{"compound": "ZnGa3Si4", "space_group": "Imm2", "method": "HSEsol", "density of states within about 0.2 eV of the Fermi energy [states/eV per atom]": 0.289}
{"compound": "Cs2ScLuS4", "space_group": "P-3m1", "method": "DFT (LDA)", "electron effective mass m* [m0]": 0.57}
{"compound": "FeV", "space_group": "Pm-3m", "system": "biaxial ε∥ = -1%, (001) plane", "method": "DFT (LDA)", "lowest zone-center optical phonon frequency (negative if imaginary) [cm^-1]": 193.7}
{"compound": "Ti2Mo2N3", "space_group": "I4/mmm", "method": "PET-OMat-S (machine-learned potential)", "Voigt–Reuss–Hill shear modulus [GPa]": 158.1, "Young's modulus (Voigt–Reuss–Hill average) [GPa]": 397.1, "C11 [GPa]": 554.4, "C12 [GPa]": 105.0, "C13 [GPa]": 137.3, "C33 [GPa]": 571.1}
{"compound": "COS", "space_group": "R3m", "method": "MACE-MPA-0+D3(BJ) (machine-learned potential)", "mean atomic volume [Å3/atom]": 23.2}
{"compound": "ZnInAsSe", "space_group": "R3m", "method": "DFT-PBEsol", "mean atomic volume [Å3/atom]": 25.5}
{"compound": "In2Ga2AsBi3", "space_group": "Pmm2", "method": "N12", "mean atomic volume [Å3/atom]": 32.8}
{"compound": "PbSi6C7", "space_group": "I-4m2", "method": "DFT-PBEsol", "electron effective mass m* [m0]": 0.33}
{"compound": "CsKH2I4", "space_group": "I422", "system": "external pressure of 1 GPa", "method": "DFT-HSE06", "computed band gap [eV]": 4.67}
{"compound": "B4N3P", "space_group": "Pm", "method": "DFT-PBEsol", "mean atomic volume [Å3/atom]": 7.3}
{"compound": "Co5Al4Ge", "space_group": "P4/mmm", "method": "DFT-PBEsol", "mean atomic volume [Å3/atom]": 11.4}
{"compound": "KNa2TlBrCl3", "space_group": "Pm", "system": "biaxial ε∥ = -3%, (001) plane", "method": "SevenNet-0 (machine-learned potential)", "mean atomic volume [Å3/atom]": 28.1}
{"compound": "LiGaSeS", "space_group": "I2_12_12_1", "system": "biaxial ε∥ = +0.75%, (001) plane", "method": "DFT-PBEsol", "low-frequency dielectric constant": 8.4}
{"compound": "HfZrCrMo3", "space_group": "R3m", "method": "DFT-PBEsol", "density of states within about 0.4 eV of the Fermi energy [states/eV per atom]": 0.665, "Voigt–Reuss–Hill shear modulus [GPa]": 64.96, "Young's modulus (Voigt–Reuss–Hill average) [GPa]": 176.2, "maximum zone-centre vibrational frequency of the computational cell [cm^-1]": 345.2, "HfZrCr4–HfZrMo4 mixing energy (F-43m endmembers as reference) [meV/atom]": 14.14, "Poisson's ratio νH in the Hill approximation": 0.356}
{"compound": "Ta3Ge5As", "space_group": "C2", "method": "DFT-PBEsol", "density [g/cc]": 11.39, "average distance from each atom to its closest neighbor [Å]": 2.633, "a-axis length [Å]": 4.956, "cell length b [Å]": 8.594, "c lattice constant [Å]": 6.715, "interaxial angle β in the conventional cell [degrees]": 90.55}
{"compound": "Pd3Sn", "space_group": "Pmmn", "method": "DFT-HSE06", "density of states within about 0.2 eV of the Fermi energy [states/eV per atom]": 0.293}